{"compound": "Ga3AlP4", "space_group": "#160", "system": "+2.4% (0001) biaxial strain", "method": "revTPSS", "hole eff. mass (directional harmonic avg.) [m₀]": 0.253}
{"compound": "In2GaAl4P7", "space_group": "#44", "method": "DFT (LDA)", "hole eff. mass (directional harmonic avg.) [m₀]": 0.349}
{"compound": "Pb2ZrHfO6", "space_group": "#8", "system": "at the lattice parameters of Pb2ZrTiO6", "method": "mBJ", "hole eff. mass (directional harmonic avg.) [m₀]": 0.649}
{"compound": "Zn3S2Se", "space_group": "#156", "system": "-1.2% (11-20) biaxial strain", "method": "DFT (PBE)", "hole eff. mass (directional harmonic avg.) [m₀]": 0.334, "energy relative to the unstrained structure [meV atom⁻¹]": 2.652, "average of the two in-plane principal stresses (tension taken as positive) [GPa]": -1.534}
{"compound": "Si3Ge3N8", "space_group": "Pm", "system": "-2.4% biaxial strain in the (001) plane", "method": "DFT (PBE)", "remark": "doubtful", "hole eff. mass (directional harmonic avg.) [m₀]": 6.088, "energy relative to the unstrained structure [meV atom⁻¹]": 17.29}
{"compound": "InGaAlP3", "space_group": "#186", "method": "DFT (r2SCAN)", "hole eff. mass (directional harmonic avg.) [m₀]": 0.327, "G_H [GPa]": 44.85, "VRH Young's modulus [GPa]": 113.4, "c11 [GPa]": 144.0, "c12 [GPa]": 53.13}
{"compound": "K4BeAs2", "space_group": "#166", "method": "DFT (PBEsol)", "remark": "doubtful", "hole eff. mass (directional harmonic avg.) [m₀]": 2.485}
{"compound": "SrCa3Zn2P4", "space_group": "#38", "method": "DFT (r2SCAN)", "hole eff. mass (directional harmonic avg.) [m₀]": 0.433}
{"compound": "Li3SrAlTe4", "space_group": "P-43m", "system": "+1% biaxial strain in the (001) plane", "method": "DFT (PBE)", "hole eff. mass (directional harmonic avg.) [m₀]": 0.820, "energy relative to the unstrained structure [meV atom⁻¹]": 0.751, "average of the two in-plane principal stresses (tension taken as positive) [GPa]": 0.462}
{"compound": "Mg3Cd2O5", "space_group": "#139", "system": "+1.2% (100) biaxial strain", "method": "vdW-DF-cx", "remark": "doubtful", "hole eff. mass (directional harmonic avg.) [m₀]": 0.694}
{"compound": "BaSrHf2O6", "space_group": "#25", "method": "DFT (PBE)", "remark": "doubtful", "hole eff. mass (directional harmonic avg.) [m₀]": 1.331}
{"compound": "InAlO3", "space_group": "#161", "system": "+0.5% (11-20) biaxial strain", "method": "BLYP+D3", "hole eff. mass (directional harmonic avg.) [m₀]": 2.770}